Calculated properties

When cleavage through a sheet of Cu on Ru sites in the (0001) plane of Ru [P63/mmc] (15.79 Cu per nm² or 1 per primitive cell of the plane, neutral cell, cut between atomic planes 2.13 Å apart) is calculated with PBEsol on rescaled r²SCAN geometries (remark: not checked against measurements), the relaxed work of separation (both faces together) is 4.10 J/m².